First-principles data

Calculations on tetragonal Zr2Ag3 (P4/nmm, #129) with r²SCAN yield a formation energy per atom of -0.08 eV per atom. Calculations on orthorhombic CsNa2Bi (Pmmn, #59) (at 6 gigapascals) with PET-OMAD-S (machine-learned potential) (remark: doubtful: the result may have an error that comes from the set-up or the analysis) yield a lowest optical phonon frequency at Γ (imaginary shown as negative) of 83.13 1/cm. With GGA-PBEsol, we obtain for BaSnSb2O8 (P-3m1) (remark: doubtful) a directionally averaged hole effective mass (harmonic mean) of 2.036 m0. Calculations on trigonal Ca2Ni3 (P-3m1, #164) with GGA-PBEsol yield a bulk modulus B of 43 GPa. With r²SCAN, we obtain for trigonal BaCu2GeS4 (P3121, #152) ((0001) in-plane biaxial strain of -0.8%) a lowest optical phonon frequency at Γ (imaginary shown as negative) of 48.90 1/cm, a ⟨ε_∞⟩ of 7.023 and an orientationally averaged refractive index in the long-wavelength limit of 2.650. Calculations on tetragonal thorium nitride bromide (P4/nmm, #129) ((001) in-plane biaxial strain of -0.5%) with r²SCAN (remark: without LO-TO splitting) yield a maximum zone-center phonon frequency (no LO-TO splitting) of 588 1/cm. Calculations on trigonal SrGe2S3 (P-3m1, #164) with LDA yield a Debye temperature from elastic constants of 380.0 K. Calculations on cubic Tl4AsBi3 (P-43m, #215) with OFR2 yield an average volume per atom of 37.5 Å^3/atom. Calculations on tetragonal YTiAl (P4/nmm, #129) with r²SCAN yield a c-axis resistivity scaling figure of merit (ρ_0λ) of 20.36 10⁻¹⁶ Ω m². Calculations on cubic BNbO4 (F-43m, #216) ((001) in-plane biaxial strain of +2%) with r²SCAN yield a lowest optical phonon frequency at Γ (imaginary shown as negative) of 52.05 1/cm, a ⟨ε_∞⟩ of 2.703, an orientationally averaged refractive index in the long-wavelength limit of 1.644 and a Δn (n_e − n_o) of -0.034. With GGA-PBEsol, we obtain for tetragonal HfPtAuCu (I-4m2, #119) an average volume per atom of 15.7 Å^3/atom. With HSE06, we obtain for hexagonal LaScGa4 (P6/mmm, #191) a bulk modulus B of 77 GPa. Calculations on Pd2SiGeS8 (P-1) with r2SCAN+D3(BJ) yield a directionally averaged hole effective mass (harmonic mean) of 0.916 m0, a frequency of the highest optical mode at Γ in the computed cell of 430.8 1/cm and a mixing energy relative to PdSiS4 and PdGeS4 in the C2/m structure of 1.729 meV/atom. Calculations on trigonal BaSrZn2SiSn (P3m1, #156) with PET-MAD-S 1.6 (machine-learned potential) (remark: without LO-TO splitting) yield a maximum zone-center phonon frequency (no LO-TO splitting) of 225 1/cm. With DD-r2SCANH, we obtain for tetragonal GaAl2P2Sb (I-4m2, #119) ((001) in-plane biaxial strain of +1%) a calculated VBM–CBM gap of 1.74 eV. Calculations on tetragonal ZrSc5Ru2Pt4 (I4/mmm, #139) with r2SCAN+D3(BJ)+SOC yield an average volume per atom of 17.1 Å^3/atom. With r²SCAN, we obtain for orthorhombic Ga4PAs2Sb (Pmm2, #25) a m_e* of 0.06 m0. Calculations on monoclinic CuHgInTe3 (Cm, #8) with PET-OMAD-S (machine-learned potential) yield a lowest optical phonon frequency at Γ (imaginary shown as negative) of 25.01 1/cm, an orientation-averaged phonon thermal conductivity at 300 K of 1.621 W/m·K and a mean κ_lat of the monoisotopic crystal at T = 300 K of 1.626 W/m·K. With rMS-RPBEl, we obtain for Rb2Pd3Se4 (Fmmm) a formation energy per atom of -0.73 eV per atom. Calculations on orthorhombic TaVGa2 (Amm2, #38) ((001) in-plane biaxial strain of +0.8%) with GGA-PBEsol (remark: without LO-TO splitting) yield a maximum zone-center phonon frequency (no LO-TO splitting) of 307 1/cm. Calculations on rhombohedral Mo2NiAl3 (R-3m, #166) with r²SCAN yield a formation energy per atom of -0.39 eV per atom. Calculations on trigonal SnTiS2Se2 (P3m1, #156) with rVV10 yield an average volume per atom of 23.5 Å^3/atom. Calculations on monoclinic Sn5S4Te (C2/m, #12) (same cell size and shape as Pb5S4Te) with r2SCAN+rVV10 (remark: doubtful: the gap is so narrow that the bands may be crossed or inverted) yield a calculated direct band gap of 0.050 eV. With QSGW, we obtain for rhombohedral MgCd2WO6 (R3, #146) (same cell size and shape as MgZn2WO6) a calculated VBM–CBM gap of 4.93 eV. Calculations on orthorhombic TiZnNi6 (Cmmm, #65) with r²SCAN (remark: without LO-TO splitting) yield a maximum zone-center phonon frequency (no LO-TO splitting) of 283 1/cm. With SG4, we obtain for cubic NbRu2 (Fd-3m, #227) a ν_H of 0.324, a polycrystalline P-wave velocity of 6.345 km s⁻¹, an isotropic aggregate V_S of 3.238 km s⁻¹ and a Debye temperature from elastic constants of 436.6 K. With HSE06, we obtain for rhombohedral InGa2 (R-3m, #166) an average volume per atom of 23.3 Å^3/atom. Calculations on Ti2PtNiGe2 (R3m) (+2% uniaxial strain along [0001]) with r²SCAN (remark: without LO-TO splitting) yield a maximum zone-center phonon frequency (no LO-TO splitting) of 291 1/cm. With r2SCAN0, we obtain for rhombohedral HgZnSTe (R3m, #160) a calculated direct band gap of 0.631 eV. With r2SCAN+rVV10, we obtain for monoclinic AlBN2 (Pm, #6) (+2% [100] uniaxial strain) a lattice parameter a of 3.189 angstrom, a cell length b of 2.782 angstrom, a unit cell dimension c of 4.433 angstrom, a D_calc of 2.848 g/cm³, a mean nearest-neighbor separation of 1.528 angstrom and a min. N–1NN distance of 1.369 angstrom. Calculations on WZrSi2 (Imm2) with SevenNet-l3i5 (machine-learned potential) yield a lowest optical phonon frequency at Γ (imaginary shown as negative) of -77.72 1/cm. Calculations on orthorhombic Ga5N2As3 (Imm2, #44) with PET-OMAD-S (machine-learned potential) yield an average volume per atom of 17.4 Å^3/atom.